{"formula": "N3YZn3", "sg": "P63/mmc, no. 194", "xc": "PBEsol", "Debye temperature from elastic constants [K]": 533.2}
{"formula": "F2TeTh", "sg": "Pmmn, no. 59", "case": "-2.4% uniaxial strain along [001]", "xc": "HSE06", "distance from tellurium to the furthest atom in its first coordination sphere [angstrom]": 3.737, "average lateral strain [%]": 0.791}
{"formula": "B2 MnRh", "xc": "SOGGA11", "remark": "without LO-TO splitting", "highest Γ-point phonon frequency [1/cm]": 205}
{"formula": "HgSSnTe", "sg": "C2/m, no. 12", "case": "on the lattice of PbSnSTe", "xc": "SevenNet-l3i5 (machine-learned potential)", "remark": "without LO-TO splitting", "highest Γ-point phonon frequency [1/cm]": 143}